DFT results

* H interstitial at SiO₂/4H-SiC interfaces on the two polar faces, 1.5 Å into the amorphous SiO2 from interface 2, the C face, (000-1), of 4H-SiC against SiO2, bonded to 2 O at charge +1, bonded to 1 O at charge -1: TASK (remark: one site in one model; a metastable level in HSE06; includes a wider rearrangement of the stack; the H stays a proton, with its electrons on the stack's own atoms; not converged with the cell's size; its depth differs with its charge; the same calculation in HSE06 missed its lab check) thermodynamic transition level ε(0/-1) relative to the 4H-SiC valence band maximum 0.84 eV
* an O vacancy near the interface of Al2O3 on 4H-SiC(0001), 4.3 Å into the amorphous Al2O3 from interface 2, the C face, (000-1), of 4H-SiC against Al2O3, at a site bonded to 3 Al: HSE (remark: one site in one model; a metastable level; not converged with the cell's size; a lower structure may be missing; this method missed its lab check) thermodynamic transition level ε(+2/+1) relative to the 4H-SiC valence band maximum 1.58 eV, ε(+2/+1) relative to the conduction band minimum of 4H-SiC, measured downward 1.55 eV, (+2/+1) charge transition level above the VBM of amorphous Al₂O₃ 3.63 eV, E_c − E(+2/+1), amorphous Al₂O₃ 1.80 eV